| Crystal | Space group | System | Theory | Result |
|---|---|---|---|---|
| MgZr2N3 | Pnma | (101) surface | DFT-r2SCAN | surface energy γ 1.6 J/m^2 |
| Sc₃AlO₆ | Ia3̄ | (111)-oriented surface | DFT-r2SCAN | E_vac − E_VBM (semilocal DFT) 6.66 eV; electron affinity Eea calculated with a semilocal XC functional 2.97 eV |
| SrHfGeO₅ | C2/c | - | DFT-r2SCAN | ρ_calc 6.22 g/cm3; E_compound − E_competing phases -16 meV atom⁻¹; atomization energy per atom 6.30 eV/atom |
| CaCu₂Al | P6₃/mmc | - | DFT-r2SCAN | net spin moment 0.0 μB/atom |